amorphous phase of In-Ga-Zn-O with 1:1:4 cation stoichiometry, 13 non-hydroxyl O atoms (those within 4 Å of the defect) at interstitial H (charge +1; as a hydroxyl; nearest metals Zn at 2.3 Å, Ga at 2.6 Å, Ga at 2.7 Å, In at 2.9 Å and Zn at 2.9 Å) by r2SCAN meta-GGA (remark: not checked against measurements; a learned potential made the glass; without the cell's charged background, about 0.2 eV higher per unit of positive charge) => mean initial-state O 1s binding-energy shift (relative to the same atoms without the defect) 0.10 eV
reaction Ir(EtCp)(cod)* + O* → Ir(cyclo[CCH2CH2CHCHCH2CH2CH])(EtCp)* + OH* on Ir(211) precovered with 7.7 O per nm², 1.82 nm² cell, cod: 1,5-cyclooctadiene by harmonic transition-state theory on r2SCAN+rVV10//rev-vdW-DF2 (remark: the same calculation in rev-vdW-DF2 missed its lab check on clean surfaces' barriers; may be too fast, as any rise to the separated fragments isn't counted) => log10 of the forward rate constant in s⁻¹ (200 °C, per site at unit coverages) -1.1, log10 of the forward rate constant in s⁻¹ (300 °C, per site at unit coverages) 1.4, log10 of the forward rate constant in s⁻¹ (400 °C, per site at unit coverages) 3.2
NbP (#109), NbAs structure, sheared on the (001) plane in the [110] direction, all other stresses zero by RPBE (remark: the same calculation in r2SCAN missed its lab check) => ideal shear strength (first peak of the true stress) 15.8 GPa
TiTaN2 (#141), Pd at an interstitial site, chemically ordered alloy by r2SCAN meta-GGA (remark: not checked against measurements) => solution energy (against bulk Pd) 8.55 eV